{"compound": "amorphous C0.65B0.26N0.09 (2.812 g/cc)", "method": "r2SCAN+rVV10", "remark": "a learned potential made the glass", "isotropic pressure [GPa]": 7.6}
{"compound": "amorphous carbon-hydrogen (73 at.% C and 27 at.% H, 2.692 g/cc)", "method": "r2SCAN+rVV10", "remark": "a learned potential made the glass; the glass is under strong stress", "isotropic pressure [GPa]": 18.3}
{"compound": "amorphous silicon-carbon-nitrogen-hydrogen (64 at.% Si, 10 at.% C, 18 at.% N and 8 at.% H, 2.535 g/cc)", "method": "r2SCAN+rVV10", "remark": "a learned potential made the glass", "isotropic pressure [GPa]": -0.2}
{"compound": "amorphous C-Si (47 at.% Si, balance C, 2.406 g/cc)", "method": "r2SCAN+rVV10", "remark": "a learned potential made the glass; the glass is under strong stress", "isotropic pressure [GPa]": -10.6}